Compound  Space group  Functional  Remark  Energy of mixing from BaSrO4 and BaCaO4 in the Cmmm structure [meV/atom]
Ba2SrCaO8  Immm, orthorhombic  DFT-HSE06  doubtful: it includes the strain energy of another functional's geometry  -4.999